Computed values

HISS run on MgYAu4Zn2 (#166), Lu_Y, 1 in 4 finished: electronic density of states near the Fermi level (within about 0.4 eV) = 0.297 states/eV per atom